Computed values

At the rVV10 level, In3Ga3S3Te2Se (space group P31m, trigonal) shows a minimum optical phonon frequency ω_min at the Γ point (imaginary modes negative) of 47.05 cm^-1.
At the r2SCAN+rVV10 level, TlGaTe2 (space group P3m1) shows a minimum optical phonon frequency ω_min at the Γ point (imaginary modes negative) of 15.68 cm^-1.
At the PET-OMat-S (machine-learned potential) level, AgCo2Al3 (space group P4/mmm) shows a minimum optical phonon frequency ω_min at the Γ point (imaginary modes negative) of 70.70 cm^-1.
According to PET-MAD-S 1.6 (machine-learned potential), HfTiCu (space group I4mm, tetragonal) has a minimum optical phonon frequency ω_min at the Γ point (imaginary modes negative) of 133.7 cm^-1.
At the PBEsol level, ordered Rb0.5K0.5Se3 (space group C2/m, monoclinic) shows a minimum optical phonon frequency ω_min at the Γ point (imaginary modes negative) of -38.27 cm^-1.
According to r²SCAN, Co2Al3 (space group I4/mmm, tetragonal) has a minimum optical phonon frequency ω_min at the Γ point (imaginary modes negative) of 181.4 cm^-1.
At the PET-MAD-S 1.6 (machine-learned potential) level, Sr2AlSbO6 (space group I4/m, tetragonal) shows a minimum optical phonon frequency ω_min at the Γ point (imaginary modes negative) of 25.64 cm^-1.
At the r²SCAN level, Ca2HgO3 (space group R-3m, rhombohedral) shows a minimum optical phonon frequency ω_min at the Γ point (imaginary modes negative) of 93.91 cm^-1, a lattice thermal conductivity at 300 K, averaged over x, y and z of 10.23 W m-1 K-1, a lattice thermal conductivity perpendicular to the c axis at 300 K of 9.960 W m-1 K-1, a phonon thermal conductivity along the c-axis at 300 K of 10.77 W m-1 K-1 and an isotopically pure lattice thermal conductivity κ_pure at 300 K, averaged over x, y and z of 10.39 W m-1 K-1.
At the MACE-MPA-0 (machine-learned potential) level, Sc2VAlN (space group P4/mmm, tetragonal) shows a minimum optical phonon frequency ω_min at the Γ point (imaginary modes negative) of 152.7 cm^-1.
At the PBEsol level, Al2WMo (space group Fm-3m) shows a minimum optical phonon frequency ω_min at the Γ point (imaginary modes negative) of 101.0 cm^-1.
According to PBEsol, Co4CuAgAl2 (space group Cmmm, orthorhombic) ((001) plane strained biaxially by +4.5%) has a minimum optical phonon frequency ω_min at the Γ point (imaginary modes negative) of -43.88 cm^-1.
At the rVV10 level, Y4Se3SCl4 (space group Fmm2, orthorhombic) shows a minimum optical phonon frequency ω_min at the Γ point (imaginary modes negative) of 58.71 cm^-1.
At the PBEsol level, La2YO3 (space group P-3m1) (-1.2% biaxial strain in the (0001) plane) shows a minimum optical phonon frequency ω_min at the Γ point (imaginary modes negative) of 105.3 cm^-1.
At the r²SCAN level, Cu3BiS2Te2 (space group Cmm2) shows a minimum optical phonon frequency ω_min at the Γ point (imaginary modes negative) of -49.15 cm^-1.
According to HSE06, ordered BeZn0.5Hg0.5S2 (space group P-42m, tetragonal) ((001) plane strained biaxially by +1%) has a minimum optical phonon frequency ω_min at the Γ point (imaginary modes negative) of 67.99 cm^-1.
According to PBEsol, In3Al2N2P3 (space group R3m, rhombohedral) (uniaxial strain ∥ [1-100]: +2.4%) has a minimum optical phonon frequency ω_min at the Γ point (imaginary modes negative) of 39.76 cm^-1.
At the r²SCAN level, Ge2Sn5Si (space group Cmm2) (-3% biaxial strain in the (001) plane) shows a minimum optical phonon frequency ω_min at the Γ point (imaginary modes negative) of 41.28 cm^-1.
At the PBEsol level, MgHg2O3 (space group Immm, orthorhombic) shows a minimum optical phonon frequency ω_min at the Γ point (imaginary modes negative) of 64.57 cm^-1.
At the r²SCAN level, CaAgO2 (space group P4/mmm, tetragonal) shows a minimum optical phonon frequency ω_min at the Γ point (imaginary modes negative) of 11.74 cm^-1.
At the r2SCAN+D3(BJ) level, AuF2 (space group Cmce, orthorhombic) (uniaxial strain ∥ [001]: -1%) shows a minimum optical phonon frequency ω_min at the Γ point (imaginary modes negative) of -124.7 cm^-1.
According to PBEsol, ordered Pd3In1.5Ga0.5Hf (space group Cmmm, orthorhombic) has a minimum optical phonon frequency ω_min at the Γ point (imaginary modes negative) of 32.56 cm^-1.
At the PBEsol level, Fe3As2 (space group P-3m1, trigonal) shows a minimum optical phonon frequency ω_min at the Γ point (imaginary modes negative) of 123.0 cm^-1.
According to MACE-MPA-0 (machine-learned potential), LiZn2ScSe4 (space group I-42m, tetragonal) has a minimum optical phonon frequency ω_min at the Γ point (imaginary modes negative) of 58.18 cm^-1.
At the rVV10 level, trigonal GeSb4Te7 (uniaxially strained by +2.4% along [1-100], zero transverse strain) shows a minimum optical phonon frequency ω_min at the Γ point (imaginary modes negative) of -46.31 cm^-1.